Calculated properties

HSE06 (relaxed in HSE06) gives an interstitial O2 molecule in amorphous In-Ga-Zn oxide (In:Ga:Zn = 1:4:1) (at a site beside a void where it rests at charge 0 as a triplet O2 molecule, with O bonded to no metal, and O bonded to In at 2.50 Å, Fermi level at the conduction band minimum, against O2 gas) (remark: a learned potential made the glass; not checked against measurements, and a related check on crystals missed; without dispersion; one site in one model) an E_f (q = 0) of 1.46 eV, an E_f (q = -1) of 0.43 eV and an E_f (q = -2) of -0.43 eV.